First-principles data

MnCa₂I₆ in #162 (at a pressure of 0.5 GPa) was studied in evGW0@r2SCAN, where its calculated energy band gap equals 4.96 eV. C₁₀H₁₄N₄O₃ in #2 (at a pressure of 2 GPa) was studied in HSE12s, where its calculated energy band gap equals 3.17 eV. Within r²SCAN, LaFeAl4 in Pmma is found to have a formation energy per atom of -0.38 eV/atom. MgCaRb₂Sb₂ in #115 was studied in GGA-PBEsol (remark: doubtful), where its average ε∞ equals 7.077 and its polarization-averaged long-wavelength refractive index equals 2.660. SnGe₂SeTe₂ in #164 was studied in GGA-PBEsol, where its average volume per atom equals 25.9 Å^3/atom. GaNiSe₂ in #31 was studied in BLYP (remark: doubtful: it includes the strain energy of another functional's geometry), where its ΔE relative to the I-42d configuration equals 19.56 meV/atom. SnSi7C3Ge5 in R3m (+2.25% shear strain between [1-100] and [11-20]) was studied in DFT-LDA, where its density of states N(E) averaged over approximately EF ± 0.4 eV equals 0.108 states/eV per atom. YNi3Si2 in P6/mmm was studied in PBEsol+DMFT, where its largest long-lived d-shell local moment in the paramagnetic state equals 0.086 μB, its highest instantaneous on-site magnetic moment of the d electrons equals 0.999 μB and its quasiparticle mass enhancement equals 1.211.